DFT results

the reaction Al(N(CH3)2)F2* → Al(N(CH3)2)F* + F* on Al/Rh-terminated RhAl(110) / rev-vdW-DF2 / Al–F distance in the transition state, breaking bond: 3.53 angstrom / magnitude of the TS imaginary frequency with the slab atoms held fixed: 39 1/cm / q_ads(TS), net Bader charge: -0.50 e / zero-point energy correction to the forward activation energy: -0.02 eV
F2/α-cristobalite SiO2(101), single-silanol density 4.9 nm⁻², coverage 0.61 per nm², reacted: split into F (on Si) and OHF (with OH from the surface, unbound), 1 F-F bond opened / r2SCAN+rVV10 (remark: this method missed its lab check; other products may be lower) / adsorption energy with surface reaction, referenced to the gas-phase molecule (exothermic negative): -2.18 eV
amorphous HfO2 with 6.7 OH per nm², tetrakis(tert-butoxo)hafnium adsorbed on a full inhibitor layer of butanethiol (bound by BuSH + OH* → C4H9S* + H2O; 3.3 per nm²), less one molecule per cell,, 1.19 nm² cell / HSE06-D3(BJ)//r2SCAN+rVV10 (remark: not checked against measurements; crowded by its periodic images; one patch of a glass that a learned potential made) / ΔE_ads for the molecularly adsorbed state (negative = stable): -1.08 eV
amorphous InGaZnO4 (cooled at 270 K/ps), O atom (neighbours Ga at 1.83 Å (which has 4 O), Zn at 2.07 Å (4 O), In at 2.19 Å (5 O), In at 2.40 Å (6 O)), defect-free, quenched sample 2, rearranged to a lower form, 1 eV broadening, energy scale calibrated to ZnO's measured peak / r2SCAN with half a core hole (remark: such values missed their lab check; a learned potential made the glass) / O K-edge onset energy (σ = 0.25 Mb): 532.00 eV / centre of gravity of the oxygen K-edge X-ray absorption spectrum over 528–548 eV: 538.78 eV / position of the 1st of 3 absorption peaks at the O K edge: 534.1 eV / photon energy of O K-edge absorption peak 2 of 3: 537.7 eV / position of the 3rd of 3 oxygen K-edge X-ray absorption peaks: 539.1 eV
4H-SiC (P63mc), vacancy of C next to a vacancy of C, on the quasi-cubic site of C and the quasi-cubic site of C, net spin 0 μB at charge 0 and 1 μB at charge -1 / DD-r2SCAN (remark: such values missed their lab check) / Eem for electron capture at q = 0 (vertical, if radiative): 0.58 eV / optical ionization energy (vertical) for electron detrapping from charge -1: 1.52 eV / vertical PL energy, valence band hole captured by the defect at q = -1: 1.99 eV / vertical photoionisation energy for hole release from charge state 0: 2.92 eV
bixbyite In2O3, N on the O site, charge +3, spin 1, about C1 symmetry, nucleus: In with 5 O at 2.09 to 2.19 Å, 2.62 Å from the atom with the most spin / DD-PBE0 on HSE06 geometries (remark: the isotropic part lacks core polarization) / isotropic hyperfine coupling constant a_iso for ¹¹⁵In: -37.3 MHz / anisotropic ¹¹⁵In hyperfine interaction constant b (A∥ = a + 2b): 4.16 MHz
mixed Mo/Te divacancy in a suspended 2H-MoTe2 monolayer / hybrid DFT (HSE06) (remark: a charge is only barely stable) / highest stable charge state: 1 e / lower limit of the stable charge-state range: -2 e
alpha-GaN, Be on the Ga site, charge -1 / DFT (r2SCAN) / nearest-neighbor Be–N distance (4 N atoms): 1.83 angstrom / Be–N stretching force constant for the 4 nearest N neighbors: 1.3 eV/Å²